First-principles data

| Formula | System | Method | Remark | log10 of the equilibrium fractional coverage by the intact molecule at 250 °C, ignoring reactions |
|---|---|---|---|---|
| bare W(110) | H2O adsorbed on a full inhibitor layer of butanethiol (bound by BuSH → C4H9S* + ½ H2; 6.1 per nm²), 1.48 nm² cell, gas at 10 Pa | transition-state theory on r2SCAN+rVV10 | this method missed its lab check on layers' densities and losses; includes a rearrangement of the surface | -11.9 |
| amorphous HfO2 with 6.7×10¹⁴ OH/cm² | (cyclopentadienyl)tris(dimethylamido)hafnium adsorbed on a full inhibitor layer of octylphosphonic acid (bound by OctPO3H2 + OH* → PC8H17O3* + H* + H2O; 5.0 per nm²), less one molecule per cell,, 10 Pa gas pressure, 1.19 nm² cell | transition-state theory on r2SCAN+rVV10 | not checked against measurements; one patch of a glass that a learned potential made; the reference layer relaxed to a lower form; with estimated vibrations | -8.7 |
| methylated amorphous SiO2 (a model of SiOCH), with 2.8 Si-CH3 and 1.4 OH per nm², carrying the product of O-H* + Mo(cht)(CO)3 → O-Mo(CO)3(cht·H)* | H2 adsorbed, 10 Pa gas pressure, 1.45 nm² cell | transition-state theory on rev-vdW-DF2//r2SCAN+rVV10 | not checked against measurements; one patch of a glass that a learned potential made; the precursor's own reaction is doubtful; the slab may have a lower form | -7.8 |
| bare TiN(100) | Mo(CO)6 adsorbed on a full inhibitor layer of trimethoxy(propyl)silane (bound by Si(nPr)(OMe)3 → SiC5H13O2* + CH3O*; 1.7 per nm²), less one molecule per cell,, 1.78 nm² cell, gas at 10 Pa | transition-state theory on r2SCAN+rVV10 | not checked against measurements; the adsorbed precursor has a lower state, perhaps behind a barrier; with estimated vibrations | -3.7 |